Computed values

Task: estimate the HSE06 result for (Ca, Hf)-codoped w-AlN with Ca on 4.17% and Hf on 4.17% of cation sites (σ = 0, monodomain, single SQS configuration, Al44Ca2Hf2N48) (remark: the same calculation in r2SCAN+rVV10 missed its lab check).
Answer: d33 7.6 pm/V, d31 -3.0 pm/V, d15 -2.9 pm/V and d33,f piezo coefficient of a clamped thin film (c-axis direction) 5.39 pm/V

Q: What does transition-state theory with Eckart tunneling on ωB97M-V//ωB97X-D3(BJ) give for the gas-phase ligand exchange Al(CH3)2Cl + SiCl4 → Al(CH3)Cl2 + SiCl3CH3 (remark: not checked against measurements)?
A: The decadic logarithm of the fraction of reactive collisions in the infinite-pressure limit at 100 °C is -18.8, the decadic logarithm of the fraction of reactive collisions in the infinite-pressure limit at 200 °C is -16.2, the decadic logarithm of the fraction of reactive collisions in the infinite-pressure limit at 300 °C is -14.4 and the decadic logarithm of the fraction of reactive collisions in the infinite-pressure limit at 400 °C is -13.1.

Task: estimate the HSE06 on r2SCAN geometries result for an O atom (bonded to 2 In, 1 Ga and 1 Zn; 2.67 Å from the defect) at interstitial H (charge -1; as H on metal; nearest metals Zn at 1.7 Å, Zn at 1.7 Å, In at 3.0 Å, In at 3.2 Å and Ga at 3.3 Å) in amorphous mixed oxide of indium, gallium and zinc in the atomic proportions 3:1:2 (remark: such values missed their lab check; a learned potential made the glass; the structure isn't a minimum in HSE06; usually not the lowest form at this charge; includes a lasting rearrangement of the glass).
Answer: C_Q (e²qQ/h) of ¹⁷O 3.82 MHz

Q: What does HSE06 give for substitutional iodine on the selenium site in GeAsSe (Pnna) (using elemental reference phases for the atomic chemical potentials) (remark: not checked against measurements)?
A: The midgap formation energy is 1.06 eV, the energetically most favorable charge state, Fermi level halfway between VBM and CBM is 1 e, the formation energy E_f of the defect with charge +1 for a Fermi level at the top of the valence band is -0.09 eV and the formation energy E_f of the defect with charge -1 for a Fermi level at the top of the valence band is 3.21 eV.

Task: estimate the harmonic transition-state theory on optB88-vdW//rev-vdW-DF2 result for the loss of one H atom from adsorbed HCN to the Al/Sc-terminated Al3Sc(111) surface, leaving CN* and H* (remark: the same calculation in rev-vdW-DF2 missed its lab check on barriers; the surface itself rearranges).
Answer: base-10 logarithm of the per-site reverse rate constant in s⁻¹ at 300 °C and unit coverages 2.9

Q: What does optB88-vdW//rev-vdW-DF2 give for the CHCHC* → CHC* + CH* reaction on silicon-terminated PtSi(011) (axes b < a < c) (remark: not checked against measurements; the surface itself rearranges)?
A: The ΔE_rxn (species adsorbed separately) is 0.62 eV.

Task: estimate the optB88-vdW//rev-vdW-DF2 result for the reaction HBr* → Br* + H* on Si-terminated C54-TiSi2(111) precovered with 8.8 Br per nm² (1.36 nm² cell) (remark: not checked against measurements; the surface itself rearranges; an adsorbed state may be short-lived; the layer has a lower arrangement that the search missed; the search may have missed a lower arrangement of the layer; may include a further rebuilding of the surface; the layer is metastable).
Answer: ΔE_rxn (species adsorbed separately) -1.08 eV

Q: What does HSE06//r2SCAN+rVV10 give for the removal of one surface atom as TiBr4(g) on Br-substituted rutile TiO2(110) (initially bare, 3.5 O/nm² replaced, 2 Br per O) (simulation cell with a 1.15 nm² cross-section parallel to the surface) (remark: not checked against measurements; an upper bound; sensitive to the slab's thickness)?
A: The E_removal (easiest site found, any ligands from the surface) is 0.86 eV.

Q: What does RPBE//r2SCAN+rVV10 give for the etch step CCl4(g) → CCl3 (near the surface, with no covalent bond to it) + Cl (on 1 Al), where the CCl3 is held as a cation (CCl4 breaking its C-Cl bond) on bare α-Al2O3(0001) (1.37 nm² cell) (remark: not checked against measurements)?
A: The reaction barrier with respect to the adsorbed reactant is 0.42 eV, the transition-state energy relative to the separated reactants is 0.53 eV and the overall barrier (largest rise from any state to a later one) is 0.53 eV.

Q: What does ωB97M-V//ωB97X-D3(BJ) give for the gas-phase electron-impact dissociative ionization e + Zr(NH2)3 → Zr(NH2)2⁺ + NH2 + 2e (remark: not checked against measurements)?
A: The 0 K thermochemical threshold energy is 10.46 eV.

Q: What does r2SCAN with HSE06 band edges + a polaron self-interaction correction give for substitutional phosphorus on the titanium site in macedonite (PbTiO3) (remark: a charge may not be stable; the host's gap is unsure; this method missed its lab check)?
A: The (0/+) defect level above the top of the valence band is 2.77 eV, the (0/+) defect level below the bottom of the conduction band is 0.29 eV, the (-/0) defect level above the top of the valence band is 2.78 eV and the (-/0) defect level below the bottom of the conduction band is 0.27 eV.

Task: estimate the transition-state theory on r2SCAN+rVV10 result for the reaction MoO2Cl2 → MoO2Cl* + Cl* at a full inhibitor layer of isopropanol (bound by iPrOH → C3H7O* + ½ H2; 3.9 per nm²) on Mo (110), bare (1.54 nm² supercell, gas pressure 10 Pa) (remark: not checked against measurements; an upper limit; the inhibitors move aside, over an unknown barrier; with estimated vibrations).
Answer: log10(r_net / s⁻¹) per site at 250 °C, competing reactions neglected 4.2, log10(r_net / s⁻¹) per site at 400 °C, competing reactions neglected 4.2 and log10(r_net / s⁻¹) per site at 550 °C, competing reactions neglected 4.1

Task: estimate the HSE06 result for interstitial hydrogen near the interface between amorphous SiO2 and amorphous InGaZnO4 in model 2 (3.5 Å deep in the amorphous InGaZnO4 measured from interface #2, number of bonds: 1 to O for charge +1 e, 1 to Ga and 1 to In for charge -1 e) (remark: one site in one model; a metastable level; the glass itself may hold the carrier; not converged with the cell's size; a charge may be bound only by the small cell; this method missed its lab check).
Answer: (0/-1) charge transition level above the VBM of amorphous InGaZnO4 0.71 eV, depth of the (0/-1) defect level below the conduction band edge of amorphous InGaZnO4 1.91 eV, (0/-1) charge transition level above the VBM of amorphous SiO2 1.46 eV and depth of the (0/-1) defect level below the conduction band edge of amorphous SiO2 6.01 eV

Task: estimate the r2SCAN result for yttrium-doped wurtzite AlN (8.33% of cation sites) (fully relaxed, single Al44Y4N48 SQS).
Answer: static dielectric constant perpendicular to c at fixed strain 8.48 and static relative permittivity ε_r along c at constant strain 10.29

Q: What does PBE0-D3(BJ)//ωB97X-D3(BJ) give for the gas-phase dissociation AlH2(NHMe) → AlH2 + NHMe (remark: not checked against measurements)?
A: The BDE(0 K) is 4.11 eV.

Q: What does DD-RSH-CAM give for interstitial Ar in β-Ga2O3 (C2/m) (remark: the carriers may be the host's own; a lower state may be missing; this method missed its lab check)?
A: The lowest stable charge state q is 0.00 e.

Q: What does optB88-vdW//rev-vdW-DF2 give for the (211) face of Rh (Fm-3m) (remark: not checked against measurements)?
A: The WF is 5.16 eV.
In the lab, Rh (fcc, Fm-3m) shows a work function of 4.8 eV (photoelectric).

Q: What does rev-vdW-DF2 on r2SCAN+rVV10 geometries give for one Mo atom on free-standing graphene with a divacancy rebuilt as three pentagons and three heptagons (remark: the same calculation in r2SCAN+rVV10 missed its lab check; the saddle is unconfirmed)?
A: The E_TS (through-sheet penetration, free atom = 0) is 0.70 eV and the relative energy of the pass-through transition state (zero: adatom on pristine sheet) is 1.05 eV.

Task: estimate the optB88-vdW//rev-vdW-DF2 result for the C6H6 adlayer on the Si-terminated Mo5Si3(110) surface (1.01 nm² of surface per periodic cell) (remark: not checked against measurements).
Answer: average E_ads at 1.0 adsorbates/nm², negative for exothermic adsorption -0.60 eV, average E_ads at 2.0 adsorbates/nm², negative for exothermic adsorption -0.52 eV, average E_ads at 3.0 adsorbates/nm², negative for exothermic adsorption -0.59 eV and average E_ads at 4.0 adsorbates/nm², negative for exothermic adsorption -0.60 eV

Task: estimate the r2SCAN result for N on Si's site next to a vacancy of Si in diamond cubic Si (Fd-3m) (net spin 1 μB at charge 0 and 0 μB at charge -1) (remark: the spin is unsure; such values missed their lab check).
Answer: reorganization energy in charge state 0, from the optimized geometry of charge state -1 0.23 eV, Huang–Rhys S of the final charge state 0 after a vertical transition at the geometry of charge state -1 15, effective harmonic phonon energy of the q = 0 potential energy curve in the 0/-1 configuration coordinate diagram 15 meV, reorganization energy in charge state -1, from the optimized geometry of charge state 0 0.23 eV, Huang–Rhys S of the final charge state -1 after a vertical transition at the geometry of charge state 0 15 and effective harmonic phonon energy of the q = -1 potential energy curve in the 0/-1 configuration coordinate diagram 15 meV

Q: What does r2SCAN give for an O atom (bonded to 1 In, 1 Ga and 2 Zn; 3.26 Å from the defect) at an O vacancy (charge 0; the missing O was bonded to 2 In and 2 Zn; nearest metals Zn at 1.6 Å, In at 1.9 Å, In at 2.2 Å, Zn at 2.4 Å and In at 3.5 Å) in amorphous mixed oxide of indium, gallium and zinc in the atomic proportions 2:1:1 (remark: not checked against measurements; a learned potential made the glass; with the core hole its sign may differ)?
A: The O 1s XPS binding energy shift (initial-state approximation) referenced to the mean of all O sites in the defect-free film is 0.10 eV and the O 1s BE shift (initial state only, same atom, defective minus pristine) is 0.28 eV.

Task: estimate the rev-vdW-DF2 result for CH2CCCCH2 adsorbate on Ru/Si-terminated RuSi(110) in the CsCl structure (remark: this method missed its lab check on binding energies).
Answer: ΔG of adsorption at 200 °C and a pressure of 10 Pa, harmonic adsorbate model -1.00 eV, ΔG of adsorption at 300 °C and a pressure of 10 Pa, harmonic adsorbate model -0.69 eV and ΔG of adsorption at 400 °C and a pressure of 10 Pa, harmonic adsorbate model -0.38 eV

Task: estimate the LAK ΔSCF on r2SCAN geometries result for a Ga atom (neighbours O at 1.80, 1.81, 1.85, 2.14 and 2.23 Å; nearest metal Ga at 3.05 Å; 2.61 Å from the defect) at interstitial H (charge +1; as a hydroxyl; nearest metals Ga at 2.3 Å, Ga at 2.6 Å, In at 2.8 Å, In at 3.1 Å and In at 3.1 Å) in amorphous InGaZnO4 cooled from the melt at 3 K/ps (remark: not checked against measurements; a learned potential made the glass; without the cell's charged background, about 0.2 eV higher per unit of positive charge).
Answer: Ga 2p XPS binding energy shift vs. the mean over Ga atoms in the defect-free film -0.23 eV

Q: What does PBE0-D3(BJ) give for the gas-phase reaction Rh(C5Me5)(chd) → Rh(C5Me5) + chd (chd: 1,3-cyclohexadiene)?
A: The r_min(Rh–C), leaving ligand, reactant is 2.093 Å, the d_max(Rh-C) to the leaving ligand in the reactant is 2.128 Å, the total Wiberg-Mayer bond order to the leaving ligand is 1.77, the net charge on the dissociating ligand in the undissociated reactant from Bader analysis is -0.29 e and the electronic bond dissociation energy without fragment relaxation is 532 kJ mol⁻¹.

Task: estimate the r2SCAN+rVV10 result for a shorted capacitor of wurtzite AlN (0001) between Ru(0001) electrodes (6 cation planes thick, hcp Ru strained to fit the film, abrupt single-domain model) (remark: not checked against measurements).
Answer: average out-of-plane polar displacement of cations relative to anions in the bulk 0.59 Å

Q: What does HSE06 give for substitutional titanium on the hafnium site neighboring substitutional nitrogen on the oxygen site in monoclinic HfO2 (most stable configuration of each charge state) (remark: not checked against measurements)?
A: The min eig(P_ij), elastic dipole tensor, q = -1, E_F − E_VBM = 0 (positive for expansion) is -9.0 eV, the P_2 (principal elastic dipole components ordered P_1 ≤ P_2 ≤ P_3, positive = expansive), q = -1, E_F = E_VBM is -4.1 eV and the maximum eigenvalue of the elastic dipole tensor P_ij for q = -1 and E_F = E_VBM (positive = expansive) is -1.8 eV.

Task: estimate the ωB97M-V//r2SCAN+rVV10 result for the reaction AsH3 → AsH2* + H* (with the H going to the surface's O, opening one of the surface's Si-O bonds) on amorphous SiO2 surface with an OH density of 4.1 nm⁻² (cell footprint 1.45 nm²) (remark: r2SCAN+rVV10 missed its lab check on barriers; one patch of a glass that a learned potential made; the slab has a lower form).
Answer: energy barrier with respect to the adsorbed state 2.38 eV and transition-state energy relative to the separated reactants 1.96 eV

Task: estimate the HSE06 on r2SCAN+rVV10 geometries result for titanium-doped ZrO2 in the polar Pca2_1 phase, Ti on 6.25% of cation sites ((001) film, -3% biaxial strain, Zr30Ti2O64 SQS cell, homogeneous polarization switching with polar and spacer layers interchanged).
Answer: calculated band gap (at the transition state) 4.76 eV

Task: estimate the r2SCAN ΔSCF on r2SCAN+rVV10 geometries result for a surface O atom (bonded to 2 H and Ga; donating an H bond to Cl, donating an H bond to O; level with the adsorbate-free surface's top heavy atom) beside the adsorbed product of the step O-H* + HfCl4 → O-HfCl3* + HCl on GaN(0001), with OH on three in four of the top Ga atoms and H2O on the rest (coverage 0.95 per nm²) (remark: its lab check passed, but had no case like this; the slab has an unscreened polarization field; the surface is metastable, as it has a lower form; the slab's own field lowers the top's lines by roughly 0.2 eV against the substrate's; the product may have lower forms).
Answer: O 1s binding energy (referenced to the vacuum level of the adsorbate-free surface, calibrated to one measured line) 538.20 eV

Q: What does PBE0-D3(BJ)//ωB97X-D3(BJ) give for the gas-phase dissociation As(OMe)2 → As(OMe) + OCH3 (remark: not checked against measurements)?
A: The BDE(0 K) is 2.88 eV.

Task: estimate the DD-RSH-CAM result for an interstitial phosphorus atom in monoclinic ZrO2 (P2_1/c) (remark: a lower state may be missing; this method missed its lab check).
Answer: max. stable charge state q 5 e and lowest stable charge state q -3 e

Q: What does ωB97M-V/SMD//B3LYP-D4 give for the aqueous cleavage of the Si-N bond of Si(NH2)3-NH2 (a cluster model of silicon nitride) by water (helped by acetic acid) (extra explicit waters: 3, etchant: 1 M, mechanism: associative) (remark: this method missed its lab check; the change with temperature is unreliable; ωB97M-V's Si-N barriers are far below those from measured etch rates)?
A: The largest free energy barrier at 80 °C measured from the reactants or any preceding minimum is 36.5 kJ mol⁻¹ and the log10 of the Eyring rate constant per bond (s⁻¹) at 80 °C and 1 M etchant is 7.5.